crystal & symmetry & system & functional & remark & result & expt. \\
\hline
Na2 Tl1 & P6/mmm & - & PW91 & without LO-TO splitting & top zone-centre optical mode 181 cm-1 & - \\
Ga1 In3 O6 & R32 & - & r²SCAN+D3(BJ)-ATM & - & ΔE relative to the R3 configuration 23.02 meV per atom & - \\
Al2 O6 Pb1 Sr1 & P4/mmm & at a pressure of 3 GPa & GGA-PBE & - & calculated electronic band gap 0.0 eV & - \\
Sc2InN3 & Immm & - & GGA-PBEsol & - & length of lattice vector a 3.220 Å; unit-cell edge length b 4.539 Å; lattice parameter c 9.579 Å; ρ_calc 5.853 g/cm³; mean nearest-neighbour distance 2.225 Å; shortest N nearest-neighbour distance 2.203 Å & - \\
In6As5Sb & P3m1 & -4.5% biaxial strain in the (11-20) plane & DFT-LDA & - & cell volume per atom 27 Å³/atom & - \\
Al1 Ga1 P1 Sb1 & P3m1 & [11̄00]–[0001] shear strain: +2.25% & GGA-PBEsol & - & minimum optical phonon frequency ω_min at the Γ point (imaginary modes negative) 47.92 cm-1 & - \\
Al1 Bi1 Se3 & R3c & - & GGA-PBEsol & - & me* 0.97 m_0 & - \\
C2 Si1 Ti1 & P6₃mc & at a pressure of 4 GPa & DFT-LDA & - & calculated electronic band gap 0.9 eV & - \\
Ge1 N4 Si1 Zn2 & P2₁ & [001]–[010] shear strain: +4.5% & MACE-MPA-0 (machine-learned potential) & - & E_strain 6.467 meV per atom; shear stress τ 4.094 GPa & - \\
As1 Au1 Mn1 & P4/nmm & - & GGA-PBE & not the ground state; doubtful & density of states within about 0.2 eV of the Fermi energy 0.454 states/eV per atom & - \\
Al1 Fe1 La2 O6 & P4/mmm & at a pressure of 5 GPa & GGA-PBE & - & length of lattice vector a 3.791 Å; lattice parameter c 7.644 Å; ρ_calc 6.903 g/cm³; mean nearest-neighbour distance 2.047 Å & - \\
Ga2 O5 Si1 & Pnnm & - & SevenNet-l3i5+D3(BJ) (machine-learned potential) & - & cell volume per atom 12 Å³/atom & - \\
Co2 Ni1 Pt1 Si4 & Pm & - & GGA-PBEsol & - & length of lattice vector a 5.143 Å; unit-cell edge length b 3.327 Å; lattice parameter c 5.795 Å; ρ_calc 8.105 g/cm³; mean nearest-neighbour distance 2.278 Å; lattice parameter β (conventional cell) 90.37 degrees & - \\
Pt1 Si1 Ti1 & Pnma & -2.4% (100) biaxial strain & GGA-PBE & - & E_strain 19.38 meV per atom; ⟨σ∥⟩ (tension positive) -8.781 GPa & - \\
Mo2 Sc1 V1 & P2/m & - & GGA-PBE & - & density of states within about 0.2 eV of the Fermi energy 1.055 states/eV per atom; average electron speed at the Fermi level 3.615 10⁵ m/s & - \\
Cl4 I1 K5 & R3̄m & at a pressure of 4 GPa & GGA-PBEsol & - & length of lattice vector a 4.294 Å; lattice parameter c 52.51 Å; ρ_calc 2.759 g/cm³; mean nearest-neighbour distance 3.010 Å; shortest K nearest-neighbour distance 2.981 Å; distance from K to its farthest first-shell neighbor 3.263 Å & - \\
Ga1 In2 N4 Sc1 & P3m1 & at a pressure of 2.5 GPa & GGA-PBE & without LO-TO splitting & top zone-centre optical mode 660 cm-1 & - \\
C2 Ge2 Hf1 Zr3 & Cmm2 & - & GGA-PBE & - & density of states within about 0.2 eV of the Fermi energy 0.757 states/eV per atom & - \\
W2Ag & Cmmm & - & vdW-DF & - & density of states within about 0.2 eV of the Fermi energy 0.468 states/eV per atom & - \\
ZrPtGe & F-43m & - & HSE06 hybrid DFT & - & calculated electronic band gap 1.7 eV & - \\
Hf1 O6 Sr2 Zr1 & P4/mbm & - & GGA-PBEsol & - & ΔE relative to the I4/m configuration 0.035 meV per atom & - \\
ZrNb4N5 & I4/mmm & - & DFT-LDA & - & density of states within about 0.2 eV of the Fermi energy 0.397 states/eV per atom & - \\
Mg1 O3 Zn2 & Cm & - & PW91 & doubtful: it includes the strain energy of another functional's geometry & ΔE relative to the Imm2 configuration 0.638 meV per atom & - \\
Ba4 Fe1 Ni1 O8 & Pc & - & GGA-PBE & - & shortest Fe nearest-neighbour distance 1.763 Å; distance from Fe to its farthest first-shell neighbor 1.797 Å & - \\
Mo1 Nb2 O8 V1 & Pm & uniaxially strained by +2% along [100] & BLYP & - & magnetization M 0.1 μB per atom & - \\
Al1 Ga1 Mg1 Se4 & I4̄ & - & GGA-PBEsol & without LO-TO splitting & top zone-centre optical mode 363 cm-1 & - \\
B1 C2 Ga1 Na2 & P6̄m2 & - & PET-MAD-S 1.6 (machine-learned potential) & - & cell volume per atom 12 Å³/atom & - \\
O6 Tl6 W1 & R3̄ & - & HSE06@PBE & - & calculated lowest direct band-gap energy E_dir 2.619 eV & - \\
wurtzite GaN & - & - & GW (G₀W₀@PBE) & - & calculated electronic band gap 2.9 eV & band gap 3.5 eV (bulk) \\
In2Ga3AlN6 & Cm & -0.75% biaxial strain in the (100) plane & GGA-PBEsol & - & cell volume per atom 12 Å³/atom & - \\
B2 CoAl & Pm3̄m & - & GGA-PBEsol & - & cell volume per atom 11 Å³/atom & - \\
Al1 Ga2 In3 P6 & C222 & - & GGA-PBEsol & - & minimum optical phonon frequency ω_min at the Γ point (imaginary modes negative) 72.58 cm-1 & - \\